Sn2Si4C3Ge3 [P1], neutral V_C defect (next to 3 Si), supercell of 24 atoms by r2SCAN+SOC => N(E) within ~0.4 eV of EF 0.181 states/eV per atom
Au2InSb [P-6m2], neutral In_Sb defect, 32-atom simulation cell, with respect to the elemental phases by WC (remark: doubtful: it includes the strain energy of another functional's geometry) => energy of formation -0.52 eV